DFT results

## NbHfO4 in No. 115, uniaxial strain ε = -1.5% along [100]
WC results
density of states within about 0.2 eV of the Fermi level: 0.646 states/eV per atom

## NiPtFeMn in No. 65, pressure: 1.5 GPa
DFT-LDA results
remark: doubtful
density of states within about 0.2 eV of the Fermi level: 1.288 states/eV per atom

## SnGaCu in No. 107
SCAN results
density of states within about 0.2 eV of the Fermi level: 0.370 states/eV per atom
mean Fermi velocity: 12.05 10⁵ m/s

## Al5Cu2Ag2Rh in No. 8, shear strain of +1.5% between the [001] and [010] directions
DFT (PBEsol) results
density of states within about 0.2 eV of the Fermi level: 0.257 states/eV per atom

## FeB-type MnB in No. 62, pressure: 4.5 GPa
DFT-LDA results
density of states within about 0.2 eV of the Fermi level: 0.811 states/eV per atom
spin polarisation near the Fermi level: 28.66 %
largest spin moment on one atom: 1.532 μB

## PbB2CGe in No. 46
revPBE results
density of states within about 0.2 eV of the Fermi level: 0.174 states/eV per atom

## Hf2Te3S3, isolated sheet, under an in-plane biaxial strain of +3%
DFT (PBE) results
density of states within about 0.2 eV of the Fermi level: 0.187 states/eV per atom

## Fe2Ni2N in P4/mmm, +2.4% biaxial strain in the (001) plane
DFT (PBE) results
density of states within about 0.2 eV of the Fermi level: 0.901 states/eV per atom
spin polarisation near the Fermi level: -65.29 %
largest spin moment on one atom: 2.750 μB
energy relative to the unstrained cell: 14.37 meV/atom
mean in-plane stress, positive in tension: 8.477 GPa

## PdIr2 in No. 139, uniaxial strain ε = -1.5% along [001]
RPBE results
density of states within about 0.2 eV of the Fermi level: 1.292 states/eV per atom

## CoRu3 in P-6m2
rSCAN results
remark: doubtful
density of states within about 0.2 eV of the Fermi level: 1.222 states/eV per atom
mean Fermi velocity: 3.952 10⁵ m/s

## Al4PtCoCu2 in No. 65, (100) plane strained biaxially by +2%
DFT-LDA results
density of states within about 0.2 eV of the Fermi level: 0.399 states/eV per atom
spin polarisation near the Fermi level: -3.61 %
largest spin moment on one atom: 0.144 μB

## VHfO4 in No. 119
DFT (PBE) results
density of states within about 0.2 eV of the Fermi level: 0.581 states/eV per atom
spin polarisation near the Fermi level: 98.59 %
largest spin moment on one atom: 1.030 μB

## AuAgLi3F5 in No. 44
vdW-DF2 results
remark: doubtful
density of states within about 0.2 eV of the Fermi level: 0.109 states/eV per atom

## NbTi3C4 in No. 215, uniaxial strain ε = -1% along [110]
r2SCAN meta-GGA results
density of states within about 0.2 eV of the Fermi level: 0.388 states/eV per atom

## Al2B3N4Sb in Cm, on the lattice of Al2B3N4As
DFT (PBEsol) results
remark: doubtful
density of states within about 0.2 eV of the Fermi level: 0.087 states/eV per atom

## SnPb2Ge in No. 115, uniaxial strain ε = -3% along [110]
DFT (PBEsol) results
density of states within about 0.2 eV of the Fermi level: 0.202 states/eV per atom
mean Fermi velocity: 6.881 10⁵ m/s
energy relative to the unstrained cell: 2.188 meV/atom
uniaxial stress, positive in tension: -0.726 GPa

## Al2NiCo in No. 123, keeping the CoPtAl2 lattice
optB86b-vdW results
density of states within about 0.2 eV of the Fermi level: 0.479 states/eV per atom
mean Fermi velocity: 4.708 10⁵ m/s
spin polarisation near the Fermi level: 14.32 %
largest spin moment on one atom: 0.609 μB

## AlCuCoTi in No. 99
DFT (PBEsol) results
density of states within about 0.2 eV of the Fermi level: 0.693 states/eV per atom
mean Fermi velocity: 2.982 10⁵ m/s
shear modulus (Hill average): 70.58 GPa
Young's modulus (Hill average): 184.6 GPa
elastic constant C11: 225.8 GPa
elastic constant C12: 114.5 GPa

## TaSi2C2Sn in No. 44
DFT (PBE) results
density of states within about 0.2 eV of the Fermi level: 0.400 states/eV per atom

## NiCu7 in No. 225, (001) plane strained biaxially by -2.4%
DFT (PBE) results
density of states within about 0.2 eV of the Fermi level: 0.322 states/eV per atom

## alpha-Zr in No. 194, +2% [11-20] uniaxial strain, lateral dimensions fixed
r2SCAN meta-GGA results
density of states within about 0.2 eV of the Fermi level: 0.863 states/eV per atom
mean Fermi velocity: 3.717 10⁵ m/s
energy relative to the unstrained cell: 4.341 meV/atom
uniaxial stress, positive in tension: 2.970 GPa

## Zr3CN in No. 148, uniaxial strain ε = +1.6% along [0001]
WC results
density of states within about 0.2 eV of the Fermi level: 0.723 states/eV per atom

## Mg7Sn in P-6m2
DFT (PBEsol) results
density of states within about 0.2 eV of the Fermi level: 0.458 states/eV per atom

## PbSi9 in No. 119
DFT (PBEsol) results
remark: doubtful
density of states within about 0.2 eV of the Fermi level: 0.084 states/eV per atom